We ran DD-r2SCAN on C on O's site next to Sr on Hf's site in HfO2 (Pca21) (in its lowest form at each charge) (remark: not checked against measurements) and found that its defect relaxation volume for q = 0 is 14.0 Å³, its strain derivative of the formation energy in charge state 0 under tensile biaxial strain in the (001) plane is -170 meV/% and its strain derivative of the defect formation energy under uniaxial tension along [100], charge state 0 is -36 meV/%. We ran hybrid DFT (HSE06) on Sc on Si's site next to a vacancy of C in 4H-SiC (P63mc) (in its lowest form at each charge) (remark: not checked against measurements) and found that its charge-state +1 relaxation volume, Fermi level pinned to the valence band edge is 5.0 Å³, its Ω_rel for q = +1 with EF at the conduction-band minimum is 5.4 Å³, its change in formation energy per unit tensile biaxial strain in the (001) plane for charge state +1 with the Fermi level at the valence band maximum is -208 meV/%, its rate of change of the formation energy with uniaxial-stress tensile strain along [100], q = +1, Fermi energy at the valence band edge, lowest value over orientations is -98 meV/% and its upper limit over orientations of the formation energy vs. tensile strain slope, uniaxial stress along [100], charge +1, Fermi energy at the valence band edge is -51 meV/%. When C on O's site next to F on O's site in alpha-Al2O3 (R-3c) (in its lowest form at each charge) is calculated with DD-r2SCAN (remark: not checked against measurements), the defect relaxation volume for q = 0 is 7.5 Å³.